Formula & Space group & System & Theory & Result \\
\hline
MgTi2O4 & Fd-3m & - & DFT (r2SCAN) & D(E) averaged from about 0.4 eV below to about 0.4 eV above EF 0.591 states/eV per atom \\
hexagonal Al₃NiTa₂ & #194 & external pressure of 20 GPa & SOGGA & D(E) averaged from about 0.4 eV below to about 0.4 eV above EF 0.395 states/eV per atom \\
orthorhombic CaLaMg₂ & #71 & - & hybrid DFT (HSE06) & D(E) averaged from about 0.4 eV below to about 0.4 eV above EF 0.691 states/eV per atom \\
tetragonal C₄CrMo₂Nb₂V₃ & #107 & - & TPSS & D(E) averaged from about 0.4 eV below to about 0.4 eV above EF 0.601 states/eV per atom \\
orthorhombic CoIrMo₂Ru₂Si₆ & #42 & under +1.2% shear between [010] and [001] & optB86b-vdW & D(E) averaged from about 0.4 eV below to about 0.4 eV above EF 0.450 states/eV per atom \\
monoclinic Ag₃AlAu & #8 & - & HISS & D(E) averaged from about 0.4 eV below to about 0.4 eV above EF 0.232 states/eV per atom; enthalpy of mixing ΔH_mix from the I4/m end members Au₄Al and Ag₄Al -29.70 meV atom⁻¹ \\
orthorhombic VZn₃ & #69 & - & DFT-PBEsol & D(E) averaged from about 0.4 eV below to about 0.4 eV above EF 0.729 states/eV per atom; spin polarization P close to the Fermi level 57.23 %; highest zone-center phonon frequency of the computed cell 259.3 cm^-1; largest single-site spin moment (m_max) 2.007 μB \\
Ca3Hf3Sb2P4 & P-1 & - & MS0 & D(E) averaged from about 0.4 eV below to about 0.4 eV above EF 0.178 states/eV per atom \\
TiNbCuAl3 & R3m & - & rev-vdW-DF2 & D(E) averaged from about 0.4 eV below to about 0.4 eV above EF 0.674 states/eV per atom \\
Sr4Sn2Si3Ge & Cm & - & DFT-PBEsol & D(E) averaged from about 0.4 eV below to about 0.4 eV above EF 0.407 states/eV per atom; Hill-averaged shear modulus GH 29.97 GPa; E_VRH 74.11 GPa; highest zone-center phonon frequency of the computed cell 407.4 cm^-1; enthalpy of mixing ΔH_mix from the Cmmm end members Sr₂SnGe₂ and Sr₂SnSi₂ 1.586 meV atom⁻¹; Poisson's ratio νH in the Hill approximation 0.236 \\
cubic Cl₆CuPdRb₂ & #225 & - & WC & D(E) averaged from about 0.4 eV below to about 0.4 eV above EF 0.231 states/eV per atom \\
Sc2Mn2NiRh3 & Fmmm & - & DFT-PBEsol & D(E) averaged from about 0.4 eV below to about 0.4 eV above EF 0.514 states/eV per atom; spin polarization P close to the Fermi level 11.49 %; Hill-averaged shear modulus GH 65.49 GPa; E_VRH 173.3 GPa; highest zone-center phonon frequency of the computed cell 292.3 cm^-1; largest single-site spin moment (m_max) 3.696 μB \\